DFT results

Crystal, Symmetry, System, Functional, Remark, Result
orthorhombic ordered Si0.5Sn0.5, Imm2, -, HSE06, -, calculated band gap 0.26 eV
trigonal Al1 As2 In2 Sb1, P3m1, "biaxially strained by -2.4% in the (0001) plane, cell otherwise fixed", r²SCAN, -, total energy per atom referenced to zero strain 14.61 meV atom⁻¹; mean in-plane stress (negative in compression) -3.568 GPa
trigonal S1 Se1 Ta1, P3m1, -, PBE+D3(BJ), -, atomic volume 19.8 Å³/atom
CdHgTe2, P-4m2, at 1 GPa, CHGNet 0.3.0 (machine-learned potential), -, atomic volume 35.7 Å³/atom
tetragonal Ge2 W1, I4/mmm, at p = 1.5 GPa, GGA-PBEsol, -, relative volume variation -0.767 %
rhombohedral S1 Se1 W1, R3m, -, LAK, doubtful: it includes the strain energy of another functional's geometry, E_f -0.66 eV/atom
Li2SrGeS4, I-42m, +0.8% biaxial strain in the (001) plane, GLLB-SC, -, m_h* (harmonic average over directions) 0.819 m0
orthorhombic ordered Hf0.25Zr0.75S2, C222, -, MACE-MPA-0 (machine-learned potential), -, wavenumber of the lowest-lying optical phonon at the Brillouin zone centre (negative if imaginary) -45.04 cm⁻¹